We ran r2SCAN+rVV10 on La6FeBi2 in Fm-3m and found that its electrons per atom (filled shells, Bi 6s) is 1.6, its band centre from the Fermi level (filled shells, Bi 6s) is -11.07 eV, its electrons per atom (filled shells, Bi 6p) is 3.6 and its band centre from the Fermi level (filled shells, Bi 6p) is -2.74 eV. We ran DFT-r2SCAN on Y₂In₂Al in #127 and found that its electrons per atom (filled shells, Al 3p) is 2.3 and its band centre from the Fermi level (filled shells, Al 3p) is -2.60 eV.